Calculations on gaseous IrCp(CO)(NCMe)⁻ (doublet, anion of: (acetonitrile)(carbonyl)(cyclopentadienyl)iridium) with ωB97X-D3(BJ) yield a zero-point vibrational energy (ZPVE) of 3.766 eV.
With ωB97X-D3(BJ), we obtain for gaseous SbCl2(NiPr2)⁺ (doublet, cation of: dichloro(diisopropylamido)antimony) (remark: the ion is at best metastable) a zero-point vibrational energy (ZPVE) of 5.397 eV.
With ωB97X-D3(BJ), we obtain for gaseous P(SiMe3)Cl2⁺ (doublet, cation of: dichloro(trimethylsilyl)phosphine) a zero-point vibrational energy (ZPVE) of 3.164 eV.
With ωB97X-D3(BJ), we obtain for gaseous SePhCl⁻ (doublet, anion of: chloro(phenyl)selenium) a zero-point vibrational energy (ZPVE) of 2.489 eV.